{"formula": "WRu2Co", "sg": "Pmm2, #25", "case": "using the NbRu2Co cell parameters", "xc": "r2SCAN+rVV10", "density of states N(E) averaged over approximately E_F ± 0.2 eV [states/eV per atom]": 0.777}
{"formula": "1T-vanadium disulfide", "case": "at p = 1.5 GPa", "xc": "r²SCAN", "density of states N(E) averaged over approximately E_F ± 0.2 eV [states/eV per atom]": 0.709, "mean Fermi velocity ⟨v_F⟩ [10⁵ m/s]": 3.218}
{"formula": "Ti3Nb2Mo2", "sg": "C2/m, #12", "xc": "GGA-PBEsol", "density of states N(E) averaged over approximately E_F ± 0.2 eV [states/eV per atom]": 1.210, "G_VRH [GPa]": 36.15, "aggregate Young's modulus Y (VRH) [GPa]": 101.2, "Hill-averaged Poisson ratio": 0.400, "polycrystalline longitudinal elastic wave velocity v_l [km s⁻¹]": 5.335, "aggregate shear-wave velocity V_S [km s⁻¹]": 2.178}
{"formula": "DyCu2Pb", "sg": "Fm-3m, #225", "xc": "r²SCAN", "density of states N(E) averaged over approximately E_F ± 0.2 eV [states/eV per atom]": 1.999, "mean Fermi velocity ⟨v_F⟩ [10⁵ m/s]": 1.257, "DOS spin polarization near E_F [%]": -88.57, "G_VRH [GPa]": 21.38, "aggregate Young's modulus Y (VRH) [GPa]": 58.16, "elastic modulus C11 [GPa]": 86.51}
{"formula": "RhGe2", "sg": "Fm-3m, #225", "xc": "rSCAN", "density of states N(E) averaged over approximately E_F ± 0.2 eV [states/eV per atom]": 0.388, "mean Fermi velocity ⟨v_F⟩ [10⁵ m/s]": 7.829}
{"formula": "hcp vanadium", "sg": "P63/mmc, #194", "xc": "GGA-PBEsol", "density of states N(E) averaged over approximately E_F ± 0.2 eV [states/eV per atom]": 1.694, "mean Fermi velocity ⟨v_F⟩ [10⁵ m/s]": 3.259, "structural energy difference ΔE relative to the bcc phase [meV/atom]": 263.9}
{"formula": "CoPtNi2Si4", "sg": "Pm, #6", "case": "[100] axis strained uniaxially by -2%", "xc": "GGA-PBEsol", "density of states N(E) averaged over approximately E_F ± 0.2 eV [states/eV per atom]": 0.277, "uniaxial stress (tension positive) [GPa]": -4.710}
{"formula": "Cu2Ag6In", "sg": "Immm, #71", "xc": "r2SCAN+rVV10", "density of states N(E) averaged over approximately E_F ± 0.2 eV [states/eV per atom]": 0.269}